Calculated properties

a freestanding HfO₂ membrane with (001) faces and 8 cation layers, derived from the tetragonal P42/nmc polymorph (indexed on a 3.6 × 3.6 × 5.2 Å cell, in-plane lattice relaxed, with areas as cut, bare) was studied in PBEsol on r2SCAN+rVV10 geometries (remark: not checked against measurements), where its energy of the crystal that it was cut from relative to the bulk monoclinic (P21/c) phase equals 134.8 meV per cation. Within ωB97M-V/SMD//B3LYP-D4 with no outer waters, [In(S₂O₃)(H₂O)₅]⁺(aq) (octahedral, singlet, ligand bound by 1 S; ligand, in any protonation state: thiosulfate) is found to have an intrinsic atomic orbital charge on In of 1.48 e, an intrinsic atomic orbital charge on the S2O3 ligand of -1.26 e, a mean intrinsic atomic orbital charge per water ligand of 0.16 e and an intrinsic atomic orbital charge on the most positive H of 0.444 e.